Simulation summary

* SiClN(C(CH3)(NCH3))(CH3) adsorbed on Co/Si-terminated CoSi(100): rev-vdW-DF2 d_N–Si of the adsorbed species 2.05 Å, d_Si–Cl of the adsorbed species 2.12 Å
* amorphous In-Ga-Zn-O (In:Ga:Zn = 2:1:3), O atom (bonded to 1 In, 1 Ga and 2 Zn; 2.83 Å from the defect) at an O vacancy (charge 0; the missing O was bonded to 1 In, 2 Ga and 1 Zn; nearest metals Ga at 1.5 Å, In at 1.9 Å, Zn at 2.0 Å, Ga at 2.4 Å and In at 3.2 Å): LAK on r2SCAN geometries (remark: such values missed their lab check; a learned potential made the glass) C_Q (e²qQ/h) of ¹⁷O 1.86 MHz
* fluorite-type PtSn2 (space group Fm-3m), r2SCAN structure: LAK ρλ at constant λ 15.9 ×10⁻¹⁶ Ω m²
* bare Cu(111), reaction Hf(NMe2)4 → Hf(NMe2)3* + NMe2* (Hf(NMe2)4 = tetrakis(dimethylamido)hafnium) at a full inhibitor layer of HCOOH (bound by HCOOH → CHO2* + ½ H2; 6.7 per nm²), 1.48 nm² cell: r2SCAN+rVV10 (remark: not checked against measurements; a lower path may exist; the inhibitors move aside, over an unknown barrier) transition-state energy relative to the separated reactants -0.31 eV, activation barrier relative to the adsorbed state 0.59 eV
* tetragonal PbTiO3 (space group P4mm), Hf on Ti's site, with the pure elements as reservoirs: HSE06 hybrid DFT (remark: a hybrid suits this metal reservoir poorly; not checked against measurements) defect formation enthalpy with the Fermi energy at midgap -0.70 eV, lowest-formation-energy charge state at midgap 0.00 e, formation energy (charge 0, Fermi level at VBM) -0.70 eV
* R3m InGaZnO4 with 25% of the Zn atoms replaced by Nb (3.1×10²¹ cm⁻³), crystal with Ga and Zn in separate layers, periodic array of neutral dopants, at the undoped r2SCAN lattice, no spin-orbit coupling: LAK on r2SCAN geometries (remark: not checked against measurements; the valence band edge is ill-defined) doping-induced shift of the lowest level of the split valence band edge (majority spin) -2.236 eV, spectral weight of the lowest component of the split valence band maximum in the majority-spin channel 8 %, ΔE_VBM (doped − undoped, 2nd-lowest sublevel, maj. spin) -1.113 eV, host VBM character of the second-lowest VBM-derived majority-spin level 15 %, shift on doping of the third-lowest level into which the valence band edge splits (majority spin) -0.952 eV, spectral weight of the third-lowest level into which the valence band edge splits (majority spin) 12 %
* Pt (space group Fm-3m), in shear on (001) along [110], other stresses relaxed: r2SCAN meta-GGA (remark: not checked against measurements; a lower, probably false magnetic state was set aside; approximate; only a few wavevectors were tested) Cauchy stress at the first lattice instability (elastic type) 2.38 GPa, engineering shear strain at the onset of instability 5.3 %
* gaseous ZnH(tBu): PBE0-D3(BJ) Zn-H bond length (central atom to ligand) 1.532 Å, Zn-C bond length (central atom to ligand) 1.963 Å, IAO charge on the central Zn 1.06 e, QTAIM charge on the central Zn 0.76 e
* one boron atom incorporated on the silicon sublattice in the outermost plane of the silicon-terminated (111) face of CoSi2: RPBE on rescaled rev-vdW-DF2 geometries (remark: the same calculation in rev-vdW-DF2 missed its lab check on pure metals; the thin clean slab is slightly more stable with its upper planes slid) ΔE_sub (B from BH3(g) − 3/2 H2(g), Si to Si(s)) 0.37 eV
* formation of Al(CH3CH(CH3)O)* and I* from Al(CH3CH(CH3)O)I* on the Al-terminated (110) facet of Al3Ti: harmonic transition-state theory on rev-vdW-DF2 (remark: this method missed its lab check on barriers) 200 °C forward rate constant, log10(k/s⁻¹) 6.0, 300 °C forward rate constant, log10(k/s⁻¹) 7.3, 400 °C forward rate constant, log10(k/s⁻¹) 8.2, log10 of the reverse reaction rate per site in s⁻¹ at unit coverages and 300 °C 12.7
* clean C54-TiSi2(001), reaction [C6H6N]* + Hf(NMe2)4 → NMe2* + [C6H6N]Hf(NMe2)3 (Hf(NMe2)4 = tetrakis(dimethylamido)hafnium) at a full inhibitor layer of aniline (bound by aniline → C6H6N* + H*; 4.5 per nm²), 1.57 nm² cell, gas at 10 Pa: transition-state theory on r2SCAN+rVV10 (remark: not checked against measurements; a surface atom is drawn up, over an unknown barrier; an inhibitor lifts off the surface, over an unknown barrier; from a constrained structure, not a true saddle; the slab has a lower form; with estimated vibrations) log10(A / s⁻¹) for the reaction from the adsorbed state at 250 °C 8.1, log10 of the first-order rate constant for reaction of the adsorbed species, in s⁻¹, at 250 °C -31.4
* substitutional H on an O site in amorphous indium zinc oxide (In/Zn = 1/2), charge -1, with H bonded to Zn at 1.66 Å, In at 2.37 Å, and 2.57 Å from the nearest O: r2SCAN meta-GGA (remark: a learned potential made the glass; this method's wavenumbers just missed their lab check) highest hydrogen mode frequency, harmonic 1436 cm-1, Bader charge of H -0.48 e
* Rh at an Ti site in a-Ti35Al15N50, mean over sites: r2SCAN meta-GGA (remark: not checked against measurements; a learned potential made the glass; other atoms move most in some hops; some hops don't start from their lowest state; sites were chosen for an easy hop of the host's atom) migration barrier into a neighboring Ti vacancy 0.34 eV
* beta-Ga2O3 (space group C2/m), interstitial O next to interstitial O, charge -1, spin 1/2, about Ci symmetry, nucleus: O with 4 Ga at 1.98 to 2.13 Å, 2.34 Å from the atom with the most spin, mean of 2 alike: HSE06 hybrid DFT (remark: this charge is never the stable one) site-projected net spin of p character (PAW sphere) 0.031 electrons
* P4mm PbTiO3(001) slab between two VO2-terminated SrVO3(001) electrodes held at the same potential, 17 cation planes thick, ending in PbO, cubic perovskite SrVO3 strained to fit the film, abrupt single-domain model, planes counted from the interface that the polarization points away from: r2SCAN+rVV10 (remark: not checked against measurements) out-of-plane polar displacement of cations relative to anions in cation layer 13 0.34 Å, out-of-plane polar displacement of cations relative to anions in cation layer 14 0.25 Å, out-of-plane polar displacement of cations relative to anions in cation layer 15 0.31 Å, out-of-plane polar displacement of cations relative to anions in cation layer 16 0.21 Å, out-of-plane polar displacement of cations relative to anions in cation layer 17 0.24 Å
* the reaction IrI* → Ir* + I* on Ir(111): harmonic transition-state theory on rev-vdW-DF2 (remark: this method missed its lab check on barriers) 200 °C forward rate constant, log10(k/s⁻¹) 8.1, 300 °C forward rate constant, log10(k/s⁻¹) 8.8, 400 °C forward rate constant, log10(k/s⁻¹) 9.4, log10 of the reverse reaction rate per site in s⁻¹ at unit coverages and 300 °C 10.4